1. BaCu4O4Pb (I-4m2): MS2 reciprocal of the direction-averaged inverse hole effective mass 2.156 mₑ